HSE06 on r2SCAN geometries gives an H atom (neighbours Zn at 1.68 Å (which has 4 O), Ga at 1.73 Å (3 O); nearest O at 2.42 and 2.50 Å) at an O vacancy holding one H (charge -1; as H on metal; the missing O was bonded to 2 Ga and 1 Zn; nearest metals Ga at 1.5 Å, Ga at 1.5 Å, Zn at 2.1 Å, Zn at 3.5 Å and Zn at 3.6 Å) in amorphous In-Ga-Zn oxide (In:Ga:Zn = 1:4:1) (remark: such values missed their lab check, which had only other elements; a learned potential made the glass; metals trap two of the electrons, and in HSE06 such forms are almost never as stable as charge +1) a C_Q (e²qQ/h) of ²H of 0.060 MHz and an electric field gradient asymmetry parameter of 0.44.